Y$_{2}$SiMoO$_{8}$ (I-4) (+1.2% biaxial strain in the (001) plane) was studied in r2SCAN+D3(BJ)-ATM, where its total energy per atom referenced to zero strain equals 3.454 meV/atom and its mean in-plane stress (negative in compression) equals 3.924 GPa. InBa$_{2}$PO$_{6}$ (Fm-3m) (+0.75% biaxial strain in the (001) plane) was studied in PET-OMat-S (machine-learned potential), where its total energy per atom referenced to zero strain equals 1.059 meV/atom and its mean in-plane stress (negative in compression) equals 1.730 GPa. Al$_{4}$C$_{2}$SSe (I-4) (+3.6% shear strain between [100] and [001]) was studied in PBEsol, where its total energy per atom referenced to zero strain equals 5.768 meV/atom and its shear stress τ equals 3.254 GPa. Within PET-MAD-S 1.6 (machine-learned potential), Si$_{7}$C (Pmm2) (+2.4% uniaxial strain along [010], other dimensions held) is found to have a total energy per atom referenced to zero strain of 6.154 meV/atom and a σ (uniaxial, tension positive) of 4.791 GPa. monoclinic indium orthotantalate (-1% biaxial strain in the (001) plane) was studied in r2SCAN, where its total energy per atom referenced to zero strain equals 2.347 meV/atom and its mean in-plane stress (negative in compression) equals -3.150 GPa. YCuSnSe2S (Cc) (+2.4% biaxial strain in the (100) plane) was studied in SevenNet-l3i5 (machine-learned potential), where its total energy per atom referenced to zero strain equals 6.520 meV/atom and its mean in-plane stress (negative in compression) equals 1.732 GPa. stannite copper zinc tin selenide (-2.4% uniaxial strain along [110]) was studied in PBEsol+U, where its total energy per atom referenced to zero strain equals 3.059 meV/atom and its σ (uniaxial, tension positive) equals -1.802 GPa. LiCuSc2Se4 (I-42m) (+1.8% shear strain between [100] and [001]) was studied in rev-vdW-DF2, where its total energy per atom referenced to zero strain equals 0.302 meV/atom and its shear stress τ equals 0.215 GPa. PtCo$_{3}$N (Pm-3m) (+2% biaxial strain in the (001) plane, other dimensions held) was studied in SevenNet-0 (machine-learned potential), where its total energy per atom referenced to zero strain equals 12.15 meV/atom and its mean in-plane stress (negative in compression) equals 8.548 GPa. BiCuS$_{2}$ (Pnma) (-2.4% uniaxial strain along [001]) was studied in PBEsol, where its total energy per atom referenced to zero strain equals 2.215 meV/atom and its σ (uniaxial, tension positive) equals -1.375 GPa. Within PET-MAD-S 1.6 (machine-learned potential), Nb2W5 (R-3m) (+0.5% biaxial strain in the (0001) plane) is found to have a total energy per atom referenced to zero strain of 0.909 meV/atom and a mean in-plane stress (negative in compression) of 1.758 GPa. ZnPdLaGe$_{2}$ (I-4m2) (+2% biaxial strain in the (110) plane) was studied in PET-MAD-S 1.6 (machine-learned potential), where its total energy per atom referenced to zero strain equals 6.099 meV/atom and its mean in-plane stress (negative in compression) equals 2.473 GPa.